DFT results

We ran DFT (PBEsol) on silicon-site arsenic in cubic antiperovskite Ca3SiO (1 in 7) and found that its substitutional energy is -1.03 eV. We ran HSE06 hybrid DFT on a (110)-oriented surface of YScZnIn (F-43m) (7.5 Å film) and found that its density of states within about 0.2 eV of the Fermi energy is 0.711 states/eV per atom. We ran LAK on a (010)-oriented surface of aluminum orthoniobate (C2/c) (10.1 Å film) and found that its electron affinity χ is 3.85 eV. We ran r2SCAN+rVV10 on Sr3Pb5O8 (Cm) and found that its crystallographic density D_x is 8.329 g/cc, its mean NN distance is 2.329 Å, its length of lattice vector a is 10.49 Å, its unit-cell parameter b is 10.01 Å, its cell parameter along the c axis is 7.508 Å and its lattice angle β of the conventional cell is 133.8 deg.